Simulation summary

a-In–Ga–Zn–O with cation ratio In:Ga:Zn = 3:2:1, nearest metal to an H on metal at an O vacancy holding one H (charge -1; with two electrons trapped on metals) by HSE06 ΔSCF on r2SCAN geometries (remark: not checked against measurements; a learned potential made the glass; without the cell's charged background, about 0.2 eV higher per unit of positive charge; most sites may ionize in a larger cell; some sites include a lasting rearrangement of the glass; most sites are probably less stable than at charge +1) => lower end of the range of In 3d binding-energy shifts ΔEb at 12 In sites (zero at the In mean of the film without defects) -0.40 eV, In 3d chemical shift with respect to the average In 3d binding energy in the defect-free film, highest of 12 sites where that atom is indium 0.55 eV, average In 3d binding energy of the 9 sites bonded to 4 O and 1 H minus the average for In in the defect-free film -0.10 eV, average In 3d binding energy of the 3 sites bonded to 5 O and 1 H minus the average for In in the defect-free film -0.31 eV, Zn 2p core-level shift (CLS) averaged over 4 Zn sites and referenced to the mean Zn binding energy in the defect-free film -0.03 eV, lower end of the range of Zn 2p binding-energy shifts ΔEb at 4 Zn sites (zero at the Zn mean of the film without defects) -0.42 eV
SiH3SiH2 adsorbed on Si-terminated IrSi(011) (axes b < a < c) precovered with 8.9 Cl per nm², 1.57 nm² cell by rev-vdW-DF2 (remark: this method missed its lab check on clean surfaces; an adsorbate has partly split) => adsorption energy relative to that on the clean surface (positive = destabilized) 0.81 eV
HfO2/SiO2 on Si0.75Ge0.25(001) strained to Si, added F atom (bonded to 1 Si at 1.68 Å; 1.1 Å into the amorphous SiO2 from the Si0.75Ge0.25/SiO2 interface at the channel's upper face) at an O vacancy with added F (charge -1; 0.6 Å into the amorphous SiO2 from the Si0.75Ge0.25/SiO2 interface at the channel's upper face) in a stack by HSE06 ΔSCF (remark: atoms' shifts narrowly missed their lab check; one small model of the interface; the alloy is an ordered stand-in) => fluorine 1s core-electron binding energy (ref. Si₀.₇₅Ge₀.₂₅ VBM, single-line experimental calibration) 683.68 eV
corundum (aluminium oxide), Te(O) defect, net magnetization 1 μB (q = -1), 0 μB (q = -2) by DD-r2SCAN (remark: one charge is never the lowest (negative U); such barriers missed their lab check, and real ones can be far lower) => classical electron capture barrier at charge -1 from the configuration coordinate diagram 0.07 eV, ΔEb for e⁻ capture (Marcus), initial charge state -1 0.07 eV
SiH₃Cl* → SiH₃* + Cl* over Si-terminated CoSi₂(111) in the presence of 0.7 iPr-DAD per nm², 1.49 nm² cell, iPr-dad: 1,4-diisopropyl-1,4-diazabutadiene by harmonic transition-state theory on r2SCAN+rVV10//rev-vdW-DF2 (remark: the same calculation in rev-vdW-DF2 missed its lab check on clean surfaces' barriers) => log10(k1/s⁻¹), forward step, T = 200 °C 2.4, log10(k1/s⁻¹), forward step, T = 300 °C 4.0, log10(k1/s⁻¹), forward step, T = 400 °C 5.1, lg(k_rev/s⁻¹) at 300 °C, site-normalised, unit coverages -4.3, log10 of the reactive uptake coefficient at 300 °C, excluding site blocking by the layer -7.9
Al₄AsSb₃ in P4̄3m, Ge(Al) defect, alloy with an ordered atomic arrangement by r2SCAN+rVV10 => no. of unpaired electrons for defect charge +1 0.0, no. of unpaired electrons for defect charge 0 1
CH₃CH₂I adsorbed on the (111) surface of Ir precovered with 2.5 Me-amd per nm², 1.61 nm² cell, Me-amd: N,N'-dimethylacetamidinate by optB88-vdW//rev-vdW-DF2 (remark: the same calculation in rev-vdW-DF2 missed its lab check on clean surfaces; the clean surface's cell may differ in width) => adsorption energy relative to that on the clean surface (positive = destabilized) 0.33 eV
indium gallium zinc oxide in P2/m, V(In)-Mg(Zn), ordered-cation cell, In site, coordination number 6 (O), d_avg = 2.19 Å, M = 2 μB (q = -1), M = 1 μB (q = -2) by HSE06 + one-dimensional multiphonon theory (remark: the same atoms are lower as another defect; the carrier changes its orbital on the way; from an extrapolated curve; such values missed their lab check badly, and real capture can be far faster) => electron-capture cross section of the -1 charge state at room temperature, direct multiphonon process 3.2e-18 cm², electron-capture cross section of the -1 charge state at 150 K, direct multiphonon process 6.3e-19 cm², electron-capture cross section of the -1 charge state at 450 K, direct multiphonon process 7e-18 cm², direct multiphonon electron capture coefficient at room temperature for the defect in charge state -1 7.6e-11 cm³/s, activation energy of the electron capture cross-section near 300 K, charge state -1 0.06 eV
gallium(III) antimonide in F4̄3m, Zn interstitial at the Ga-core 90° Shockley partial dislocation, Burgers vector 1/6⟨112⟩, line along ⟨110⟩, glide plane (111), core structure: glide set, with the double-period reconstruction, one defect per 17.3 Å of line by r²SCAN (remark: this method missed its lab check in Si) => defect–dislocation binding energy at EF = EV + 0.07 eV, positive for attraction 0.95 eV, defect–dislocation binding energy at EF = EV + 0.37 eV, positive for attraction 0.72 eV
cluster-model (Si10, H-capped, (100)-like) edge SiH(OH)-Si bond under oxidation by H₂O₂ with HF in aqueous solution, 3 extra explicit H2O, preassociated etchant at 1 mol/L, multistep oxidation by r2SCAN-D4/SMD//B3LYP-D4 (remark: this method missed its lab check; the change with temperature is unreliable) => log10(k_Eyring/s⁻¹) per bond at 80 °C with 1 mol/L pre-associated etchant 3.4
bare Si(100), with buckled dimers (p(2×2)), Cl atom (bonded to Mo) of intact adsorbed MoO2Cl2, coverage 0.85 per nm² by HSE06 ΔSCF on r2SCAN+rVV10 geometries (remark: its lab check passed, but had no case like this; at best metastable, as a reacted form is lower; less sure, as electrons probably drifted into a level that the hole pulls down) => Cl 2p3/2 BE (vs. E_vac of the adsorbate-free surface, one-point calibration to experiment) 203.86 eV
4H-carborundum, P(Si)-B(Si), 4H polytype, charge 0, Cs symmetry, local vibrational mode: the 2nd highest of 3 found about its light atoms, in a phonon gap by HSE06 at r2SCAN's lattice (remark: its lab check passed, but had no case like this; the defect has a further local mode, which wasn't calculated) => harmonic vibrational frequency 718 cm⁻¹
HfO₂:Gd (Pca2₁, 6.25% cation-site substitution, 1.56% of O sites vacant for charge balance), biaxially strained (-1%) (001) film, single Hf₃₀Gd₂O₆₃ SQS, coherent polarization reversal, O-crossing path through Pbcm (cation planes traversed) by HSE06 on r2SCAN+rVV10 geometries (remark: 4f levels left out) => calculated bandgap energy (at the transition state) 4.9 eV
interstitial O in amorphous In-Zn oxide (In:Zn = 5:1), at a site where it rests at charge 0 as a peroxide ion, with O bonded to In at 2.13 Å, In at 2.21 Å, and O bonded to In at 2.14 Å, In at 2.33 Å, In at 2.63 Å, Fermi level at the conduction band minimum, against ½O2 by r²SCAN (remark: a learned potential made the glass; not checked against measurements, and a related check on crystals missed; a single hole may be bound too weakly; one site in one model; includes a lasting rearrangement of the glass) => formation energy in charge state -1 0.68 eV
threefold-coordinated Si atom (two Si neighbors, one Ge neighbor, one dangling bond) near the interface of nitrided SiO₂ on Si₀.₇₅Ge₀.₂₅(110) strained to the in-plane lattice constant of Si, 0.9 Å into the Si0.75Ge0.25 from interface 2, total charge 0, reaction: Si• + H2 → Si-H + H by RPBE (remark: one path at one site in one model; the same calculation in HSE06 missed its lab check) => total-energy change from separated reactants to separated products 1.32 eV
rhombohedral lanthanum aluminum oxide, In(Al) defect, under the most favourable growth conditions for the dopant, Δμ_In = -0.02 eV and Δμ_Al = -4.11 eV relative to the elemental phases by r2SCAN with HSE06 band edges + a polaron self-interaction correction (remark: not checked against measurements) => E_f(q = +1, EF = E_VBM) 0.90 eV